DFT results

r2SCAN, averaged at 300 K run on CaMg₄Sb₂Te₂ (#166) finished: avg. mh* = 0.95 m_0
DFT-HSE06 run on Ba₂ZrS₄ (#139) finished: calculated band gap = 1.4 eV